- orthorhombic CsCuBrF2 in Cmcm, no. 63: r2SCAN shifted to the HSE06 gap refractive index along the a axis at 589 nm 2.14, index of refraction along b at a wavelength of 589 nm 1.69, index of refraction along c at a wavelength of 589 nm 2.11
- triclinic Ca2Bi2O5 in P-1, no. 2: r2SCAN shifted to the HSE06 gap refractive index at 589 nm in a direction 24° from the b axis 2.14, refractive index n for 589 nm light polarised at 32° to the c axis 2.19, principal refractive index at 589 nm (33° from a) 2.23
- monoclinic K3Ba2TcO6 in C2/m, no. 12: r2SCAN shifted to the HSE06 gap index of refraction along b at a wavelength of 589 nm 1.30, principal refractive index at 589 nm (22° from a) 1.85, refractive index n for 589 nm light polarised at 42° to the c axis 2.01
- monoclinic LiPb2B5O10 in P21/m, no. 11: r2SCAN shifted to the HSE06 gap + SOC refractive index n for 589 nm light polarised at 43° to the c axis 1.87, principal refractive index at 589 nm (25° from a) 1.88, index of refraction along b at a wavelength of 589 nm 1.91
- monoclinic Sr6PN2I3 in C2/m, no. 12: r2SCAN+rVV10 shifted to the HSE06 gap refractive index along the a axis at 589 nm 2.42, index of refraction along b at a wavelength of 589 nm 2.42, refractive index at 589 nm normal to the ab plane 2.44
- hexagonal bromide of Millon's base: r2SCAN+rVV10 shifted to the HSE06 gap refractive index at 589 nm (E ⊥ c) 2.25, index of refraction along c at a wavelength of 589 nm 2.27
- orthorhombic NaPaOSe2 in Cmcm, no. 63: r2SCAN shifted to the HSE06 gap refractive index along the a axis at 589 nm 3.26, index of refraction along b at a wavelength of 589 nm 2.65, index of refraction along c at a wavelength of 589 nm 4.01
- tetragonal Na2NbO3F in P4/nmm, no. 129: r2SCAN shifted to the HSE06 gap refractive index at 589 nm (E ⊥ c) 1.92, index of refraction along c at a wavelength of 589 nm 1.81
- triclinic Sr5Ru2N7 in P-1, no. 2: r2SCAN shifted to the HSE06 gap refractive index n for 589 nm light polarised at 39° to the c axis 2.37, refractive index at 589 nm in a direction 36° from the b axis 2.64, principal refractive index at 589 nm (45° from a) 3.18
- tetragonal Mg4Sb2O in I4/mmm, no. 139: r2SCAN shifted to the HSE06 gap refractive index at 589 nm (E ⊥ c) 3.80, index of refraction along c at a wavelength of 589 nm 4.17
- monoclinic BaNb2N4 in Cc, no. 9: r2SCAN shifted to the HSE06 gap principal refractive index at 589 nm (21° from a) 2.47, index of refraction along b at a wavelength of 589 nm 2.60, refractive index n for 589 nm light polarised at 63° to the c axis 2.62
- Ru2SeS3 in P21: r2SCAN shifted to the HSE06 gap principal refractive index at 589 nm (43° from a) 4.06, index of refraction along b at a wavelength of 589 nm 4.08, refractive index n for 589 nm light polarised at 42° to the c axis 4.12